First-principles data

Li<sub>5</sub>Ni<sub>7</sub>O<sub>12</sub> in P1, #1 by r2SCAN meta-GGA -> formation energy from the elements -1.5 eV per atom
SrZrGe2O7 in P21/c by HSE06 hybrid DFT -> calculated smallest direct gap 5.78 eV, calculated band gap with SOC 5.78 eV, D<sub>calc</sub> 4.60 g/cm^3, decomposition energy (negative if stable) -1 meV/atom
LaPm<sub>2</sub>Si<sub>4</sub> in Immm, #71 by r2SCAN meta-GGA (remark: 4f moments left out) -> magnetic moment per atom 0.0 μB per atom
As<sub>7</sub>ErS<sub>48</sub>Sb<sub>24</sub> in Cm, #8 by r2SCAN+rVV10 (remark: 4f moments left out) -> magnetic moment per atom 0.0 μB per atom
NaTbSe2 in R-3m by rev-vdW-DF2 -> D<sub>calc</sub> 5.53 g/cm^3, decomposition energy (negative if stable) -116 meV/atom
Ir<sub>3</sub>Si<sub>2</sub> in P-6m2, #187 by r2SCAN meta-GGA -> magnetic moment per atom 0.0 μB per atom
(102)-oriented Cd<sub>2</sub>MgSe<sub>4</sub>Zn surface in I-4, #82 by r2SCAN+rVV10 -> surface energy 0.5 J/m2
CdMg<sub>5</sub>S<sub>6</sub> in P31m, #157 by r2SCAN meta-GGA -> magnetic moment per atom 0.0 μB per atom